Simulation summary

Compound, Symmetry, System, Method, Remark, Result, observed
AuPd4In, Cmmm, -, DFT (r2SCAN), -, lattice parameter a 4.181 angstrom; unit-cell edge length b 11.09 angstrom; lattice parameter c 4.157 angstrom; mass density 12.70 g/cc; mean nearest-neighbour distance 2.777 angstrom, -
SeO2, Pmc21, at 2 GPa, HSE06+D3, -, lattice parameter a 5.021 angstrom; unit-cell edge length b 4.432 angstrom; lattice parameter c 7.370 angstrom; mass density 4.494 g/cc; mean nearest-neighbour distance 1.677 angstrom; shortest O–neighbor distance in the first coordination shell 1.620 angstrom, "SeO2 (selenolite, tetragonal, P42/mbc) at ambient pressure: density 4.161 g/cm³ (299 K, X-ray diffraction)"
Sc2Ir3Sn2, R3m, -, DFT-PBEsol, -, heat of formation -0.78 eV per atom, -
Fe₂AsBr, "R3m, No. 160", -, DFT-PBEsol, not the ground state, lattice parameter a 3.120 angstrom; lattice parameter c 23.55 angstrom; mass density 6.687 g/cc; mean nearest-neighbour distance 2.336 angstrom, -
CrTi₈, "I4/mmm, No. 139", -, DFT-PBEsol, -, mean atomic volume 15.9 Å3/atom, -
CoMn₂Ge, "P4/mmm, No. 123", -, rVV10, -, local orbital moment on the most magnetic species 0.017 Bohr magnetons, -
In3Ga2AlP6, Pm, at 1.5 GPa, PET-OMAD-S+D3(BJ) (machine-learned potential), -, mean atomic volume 21.6 Å3/atom, -
MgMnSe2, P-4m2, -1% biaxial strain in the (001) plane, DFT-PBEsol, -, electron effective mass m* 1.73 mₑ, -
Co₂Ta, "Fd-3m, No. 227", -, DFT (r2SCAN), -, magnetic moment 1.00 μB/atom, -
Rh₃IrTi₄As₄, "P-43m, No. 215", in the unit cell of Hf₄IrRh₃As₄, DFT (r2SCAN), -, elastic stiffness c44 65.58 GPa; ν (Hill average) 0.296; longitudinal wave velocity of the polycrystalline aggregate 4.951 km/s; polycrystalline transverse sound velocity 2.666 km/s; elastic-constant Debye temperature T_D 335.3 K, -
Ag3ZrF7, R3m, -, DFT-PBEsol, -, electron effective mass m* 0.64 mₑ, -
Al₃Ga₂InAs₆, "P3m1, No. 156", [11-20] axis strained uniaxially by +1.6%, r²SCAN+D3(BJ), -, hole effective mass (harmonic mean over directions) 0.261 mₑ, -
Pd₂Co₃Ge₃, "P3m1, No. 156", -, PBEsol+DMFT, -, largest lasting magnetic moment of any d shell in the paramagnetic regime 0.685 Bohr magnetons; max. d-shell μ_inst 1.550 Bohr magnetons; effective mass enhancement 1.998, -
InSb (indium antimonide), "Cmcm, No. 63", -, DFT (r2SCAN), -, lattice parameter a 6.079 angstrom; unit-cell edge length b 6.165 angstrom; lattice parameter c 18.41 angstrom; mass density 6.831 g/cc; mean nearest-neighbour distance 2.968 angstrom; shortest Sb–neighbor distance in the first coordination shell 2.855 angstrom, InSb (F-43m): density 5.76 g/cm³ (solid at its melting point)
Li2CaPH, Cmcm, on the lattice of Li2SrPH, r²SCAN+rVV10, doubtful, hole effective mass (harmonic mean over directions) 0.477 mₑ, -
BaNiCu2, R3m, +2% biaxial strain in the (0001) plane, M11-L, -, density of states N(E) averaged over approximately E_F ± 0.2 eV 0.672 states/eV per atom; ⟨v_F⟩ 3.898 10⁵ m/s, -
HgCdSTe, "P3m1, No. 156", -, PET-MAD-S 1.6 (machine-learned potential), -, lowest zone-center optical phonon frequency (negative if imaginary) 27.24 cm^-1, -
C₆H₆Cl₆FeO₉Ru₂, "P-1, No. 2", -, r²SCAN+SOC, -, maximum local spin moment 3.630 Bohr magnetons; magnitude of the largest atomic orbital magnetic moment 0.040 Bohr magnetons, -
cubic double perovskite TaScBa₂O₆, -, -, MACE-MPA-0+D3(BJ) (machine-learned potential), -, heat of formation -3.43 eV per atom, -
Ni₃PdFe₂Mn₂, "C2/m, No. 12", -, PET-OMat-S (machine-learned potential), -, B_0 122 GPa, -
VCrB2, C2/m, -, MN15-L, -, density of states N(E) averaged over approximately E_F ± 0.4 eV 0.516 states/eV per atom, -
alpha-pentatantalum trisilicide, -, -, DFT-PBEsol, -, density of states N(E) averaged over approximately E_F ± 0.4 eV 0.516 states/eV per atom; shear modulus (VRH average) 122.8 GPa; polycrystalline Young's modulus (Hill) 311.5 GPa; elastic stiffness c11 433.7 GPa; elastic stiffness c12 146.9 GPa; elastic stiffness c13 123.8 GPa, -
ReNaF₆, "R-3m, No. 166", -, DFT (r2SCAN), -, spin polarisation near the Fermi level 100 %; maximum local spin moment 1.697 Bohr magnetons, -
Ba₂AsTaO₆, "Fm-3m, No. 225", -, DFT (LDA), -, lowest zone-center optical phonon frequency (negative if imaginary) -124.1 cm^-1, -
BiI3-type ferric chloride, -, -, HSEsol, not the ground state, magnetic moment 1.25 μB/atom, -
Ba2GeS3, C2/c, -, rSCAN, -, median of the energy distribution of optical transitions 4.899 eV, -
Pb₄CaS₅, "I4/m, No. 87", -, hybrid DFT (HSE06), -, calculated lowest direct bandgap 1.709 eV; median of the energy distribution of optical transitions 4.226 eV, -
Pu, Fddd, "+3.6% biaxial strain in the (010) plane, other dimensions held", DFT-PBEsol, without LO-TO splitting, highest phonon wavenumber at q = 0 (without LO–TO splitting) 146 cm^-1, -
Al₃Sc₉SO₂, "P-3m1, No. 164", in the unit cell of Y₉Al₃SO₂, AM05, -, density of states N(E) averaged over approximately E_F ± 0.4 eV 0.991 states/eV per atom, -
PbSiGe₆, "I-4, No. 82", -0.75% (110) biaxial strain, WC, -, density of states N(E) averaged over approximately E_F ± 0.2 eV 0.025 states/eV per atom, -
PbGeP₂, "I-42d, No. 122", -, WC, -, heat of formation 0.11 eV per atom, -
CsCl-type InLa, "Pm-3m, No. 221", -, DFT (r2SCAN), -, lattice parameter a 3.957 angstrom; mass density 6.801 g/cc; mean nearest-neighbour distance 3.427 angstrom, "a = 3.985 Å (CsCl type, 298 K)"